trigonal LiCrSe2 [P-3m1], (11-20) surface plane, thickness t = 10.9 Å by r2SCAN meta-GGA => IP 5.34 eV
CsCl-type CsH, (110) surface plane, thickness t = 10.5 Å by vdW-DF-C09 => IP 2.57 eV
CsCl2 [C2/m], (010) surface, 4.7 Å film by DFT (PBEsol) => computed minimum direct band gap 2.579 eV
monoclinic InAl5Sb6 [Pm] by r2SCAN meta-GGA => a-axis lattice constant 7.643 angstrom, lattice constant b 4.411 angstrom, unit cell dimension c 10.80 angstrom
Cd4SSe3 [C2/m], (010) surface, 9.8 Å film by MS0 => work function 5.03 eV
tetragonal TiCo3 [I4/mmm] by PBEsol+DMFT (remark: doubtful: the result may have an error that comes from the set-up or the analysis) => maximum instantaneous local moment of a d shell 1.620 Bohr magnetons
V4Co5RhPt2 [Cm] by optPBE-vdW => electronic density of states near the Fermi level (within about 0.4 eV) 1.145 states/eV per atom, mixing energy relative to V2Rh3Pt and V2Co3Pt in the Cmmm structure 5.693 meV atom⁻¹
rhombohedral MnPdTe2 [R3m], ultrathin sheet, 3 ML by HSE06 hybrid DFT => net spin moment 0.98 μ_B/atom
monoclinic Cu2Ga2S3Te [C2], Pb incorporated on the Ga sublattice, 1/8 substitution by r2SCAN meta-GGA => a-axis lattice constant 12.42 angstrom, lattice constant b 5.522 angstrom, unit cell dimension c 5.517 angstrom, average nearest-neighbor distance at the 4-coordinate dopant site 2.780 angstrom, change in average atomic volume 2.758 %
monoclinic TiVWFeCo8 [Cm] by PET-OMat-S (machine-learned potential) => E_f -0.16 eV atom⁻¹
CuGeO3, ultrathin sheet by r2SCAN meta-GGA => a-axis lattice constant 2.929 angstrom, lattice constant b 11.08 angstrom, thickness between the outermost atoms 6.268 angstrom
orthorhombic Sr2ZnSb2 [Ibam], Te incorporated on the Sb sublattice, 1/12 substitution by optB88-vdW (remark: doubtful: it includes the strain energy of another functional's geometry) => substitutional energy -0.66 eV
Li4Sr3Ge2N6 [C2/m], C substituting for N (5-fold site), 1 in 18 by r2SCAN meta-GGA => substitutional energy 2.95 eV
monoclinic AlSeAt [C2/m], neutral Al on the Se site, 36-atom host supercell by HSE06+D3(BJ) => total magnetization of the cell 1 Bohr magnetons, largest atomic spin magnetic moment 0.103 Bohr magnetons
NiTl2OsO6 [Fm-3m], neutral O vacancy, 40-atom cell by PBEsol+DMFT (remark: not the ground state) => maximum long-time d-shell magnetic moment in the paramagnetic phase 1.866 Bohr magnetons, maximum instantaneous local moment of a d shell 1.917 Bohr magnetons
Y3Pt2Ni [P21/m], (001) surface, 10.5 Å film by HISS => computed band-gap energy 0.00 eV